Simulation summary

## tetragonal MnFe3(100) surface [I4/mmm, no. 139], 6.9 Å film
BEEF-vdW results
remark: doubtful
WF: 4.8 eV

## tetragonal PdAuIn2(110) surface [P4/mmm, no. 123], 7.0 Å film
r²SCAN+SOC results
WF: 4.5 eV

## tetragonal UAsS(100) surface [P4/nmm, no. 129], 9.5 Å film
rVV10 results
remark: doubtful: the cell isn't fully relaxed
WF: 4.1 eV

## HfRh6Al5 [Cmmm], (010) surface, 18.9 Å film
GGA-PBEsol results
WF: 5.0 eV

## beta-MoGe2 [I4/mmm], (100) surface, 4.9 Å film
r²SCAN+SOC results
WF: 4.8 eV

## tetragonal Cu8In(100) surface [I4/mmm, no. 139], 15.5 Å film
LDA results
WF: 4.4 eV

## tetragonal Co5Pt4Ni4(110) surface [I4/m, no. 87], 13.0 Å film
GGA-PBEsol results
WF: 4.7 eV

## MgYSc4 [P4/mmm], (101) surface, 9.6 Å film
r²SCAN+D3(BJ)+SOC results
WF: 3.1 eV

## rhombohedral Nb3N2(0001) surface [R-3c, no. 167], 10.3 Å film
r²SCAN results
WF: 4.8 eV

## CoCu4, (0001) film, about 10 Å thick ({111} on the underlying cubic axes)
GGA-PBEsol results
WF: 4.9 eV

## SrSc2In3 [P4/mmm], (101) surface, 6.9 Å film
r²SCAN results
WF: 3.5 eV

## Heusler HfNi2Al [Fm-3m], (110) surface, 4.3 Å film
GGA-PBEsol results
WF: 4.0 eV